Simulation summary

Within PBE, wurtzite LiF [P63mc] is found to have a static permittivity of 4.5. Experiment gives LiF (phase not stated) a static permittivity of 8.9 (at 10 GHz, extrapolated from powder-resin mixtures with Lichtenecker's law, density corrected, powder-resin mixture measurements).